Within r²SCAN+rVV10 with HSE06 band edges, cubic ZnSe(100)/orthorhombic PbZrO3(001), fit 2 is found to have a valence-band offset (ZnSe minus PbZrO3) of 0.721 eV and a conduction-band offset (ZnSe minus PbZrO3) of -0.471 eV.

Within r²SCAN+rVV10 with HSE06 band edges, rhombohedral Ga2O3(01-12)/monoclinic HfZrO4(001) [ferroelectric hafnia (100)] is found to have a valence-band offset (Ga2O3 minus HfZrO4) of 0.390 eV and a conduction-band offset (Ga2O3 minus HfZrO4) of -0.696 eV.

cubic CaTe(100)/trigonal CaMg2N2(0001) was studied in r²SCAN+rVV10 with HSE06 band edges, where its valence-band offset (CaTe minus CaMg2N2) equals 0.0972 eV and its conduction-band offset (CaTe minus CaMg2N2) equals -1.18 eV.

F-43m ZnSe(110) on P41212 SiO2(100) was studied in r²SCAN+rVV10 with HSE06 band edges, where its valence-band offset (ZnSe minus SiO2) equals 2.32 eV and its conduction-band offset (ZnSe minus SiO2) equals -2.89 eV.

Within r²SCAN+rVV10 with HSE06 band edges, R-3m NaInSe2(10-14) on Pnma Sb2Se3(101) is found to have a valence-band offset (NaInSe2 minus Sb2Se3) of 0.320 eV and a conduction-band offset (NaInSe2 minus Sb2Se3) of 0.760 eV.

rhombohedral RbHoO2(0001)/cubic CaF2(111), fit 2 was studied in r²SCAN+rVV10 with HSE06 band edges (remark: 4f levels left out), where its valence-band offset (RbHoO2 minus CaF2) equals 7.44 eV and its conduction-band offset (RbHoO2 minus CaF2) equals 3.02 eV.

Within r²SCAN+rVV10 with HSE06 band edges, Fm-3m PbS(111) on Ibam Ba2ZnBi2(011) is found to have a valence-band offset (PbS minus Ba2ZnBi2) of -0.713 eV and a conduction-band offset (PbS minus Ba2ZnBi2) of -0.301 eV.

Within r²SCAN+rVV10 with HSE06 band edges, hexagonal AgAlO2(10-10)/cubic InP(100), fit 2 is found to have a valence-band offset (AgAlO2 minus InP) of -1.62 eV and a conduction-band offset (AgAlO2 minus InP) of -0.123 eV.

Within r²SCAN+rVV10 with HSE06 band edges, tetragonal Cu2HgSiTe4(001)/orthorhombic BaTiO3(100) is found to have a valence-band offset (Cu2HgSiTe4 minus BaTiO3) of 2.86 eV and a conduction-band offset (Cu2HgSiTe4 minus BaTiO3) of 0.0425 eV.

Within r²SCAN+rVV10 with HSE06 band edges, cubic GeTe(100)/cubic AlP(100), fit 2 is found to have a valence-band offset (GeTe minus AlP) of 1.17 eV and a conduction-band offset (GeTe minus AlP) of -0.816 eV.

Within r²SCAN+rVV10 with HSE06 band edges, cubic GeTe(100)/cubic ZnS(110) is found to have a valence-band offset (GeTe minus ZnS) of 1.89 eV and a conduction-band offset (GeTe minus ZnS) of -1.23 eV.

F-43m ZnTe(110) on Fm-3m ZrO2(110), fit 2 was studied in r²SCAN+rVV10 with HSE06 band edges, where its valence-band offset (ZnTe minus ZrO2) equals 2.47 eV and its conduction-band offset (ZnTe minus ZrO2) equals -0.493 eV.